At the DFT-PBEsol level, Na5PS4Br2 (space group Amm2) shows a maximum longitudinal piezoelectric stress coefficient of 0.61 C/m2, a piezoelectric d coefficient for hydrostatic loading of 8.9 pC/N, a maximum thickness-extensional electromechanical coupling k_t² of 16.0 %, a max. thickness-shear k² of 64.6 %, a largest thin-film transverse piezoelectric coefficient e31,f of 1.26 C/m2 and a maximum energy harvesting figure of merit e31,f²/ε of 11.8 GPa.
According to r2SCAN+rVV10, Lu3Ni3Pb2 (space group Cmcm) has a formation energy per atom of -0.47 eV per atom.